First-principles data

Compound; Symmetry; System; observed; Method; Result
TiSeO4; Pna21; -; -; r²SCAN; electronic permittivity by r2SCAN 5.24
BiLaO2S; #63; -; -; HSE; net moment 0.00 μB per atom
SrGe3Se4; #160; -; -; B3LYP, of the electrons alone, at long wavelengths; "birefringence 0.310; refractive index 2.893"
Al6Tl4Na4Si6O24BrF(11-1) slab; #3; -; -; r²SCAN; surface energy 0.99 J/m²
BiScGaO4; R-3m; -; -; r²SCAN; energy of formation -2.31 eV per atom
Pb2SiS4; #70; -; -; r²SCAN+rVV10; energy of formation -0.71 eV per atom
TlBa2Cd2V3O12; I41/acd; -; -; r²SCAN; calculated band gap 2.97 eV
Ta3Ti; #223; -; -; r²SCAN; bulk modulus 185 GPa
alpha-GeSe; Pnma; -; density 5.56 g/cm³ (orthorhombic), cohesive energy 642 kJ/mol, or 3.33 eV per atom (heats of formation); r²SCAN+rVV10; "density 5.32 g/cm³; energy above competing phases 29 meV/atom; cohesive energy 3.59 eV/atom"
Al7O3N5; #160; -; -; DD-RSH-CAM; calculated excess of the least direct gap over the band gap by DD-RSH-CAM 0.04 eV
TaScSrBaO6; #216; -; -; r²SCAN; energy of formation -3.49 eV per atom
Sc4Se3S; #65; -; -; r²SCAN+rVV10; net moment 0.00 μB per atom
HfGeO4; #65; temperature: 300, grain: 20, mass of: Ge, mass: 118.7; -; Boltzmann equation in r²SCAN, with Ge's mass set to 118.7; mean lattice thermal conductivity in grains of 20 nm at 300 K by the Boltzmann equation in r2SCAN, with one element's mass changed 7.28 W/(m K)
Fe2WB2; #136; -; -; r²SCAN; "density 10.79 g/cm³; energy above competing phases 118 meV/atom; cohesive energy 6.13 eV/atom; states at Fermi level 0.44 per eV per atom"
Cu2N4H12SO4; #114; -; -; r²SCAN+U; net moment 0.00 μB per atom
Mn2ReB; #63; -; -; r²SCAN, with independent particles; "film's extinction coefficient k at 193 nm 2.49; film's refractive index n at 193 nm 1.56; thickness for an optical density of 3 at 193 nm 43 nm"